Rh(CH2CHCH)(CO)2 adsorbed on Rh(111)
functional: rev-vdW-DF2
shortest bond from adsorbate Rh to surface Rh: 2.64 Å
shortest bond from adsorbate C to surface Rh: 2.01 Å
longest Rh-C bond length within the adsorbate: 1.97 Å
longest C-C bond length within the adsorbate: 1.46 Å
longest C-O bond length within the adsorbate: 1.23 Å
Rh-O bond length within the adsorbate: 2.36 Å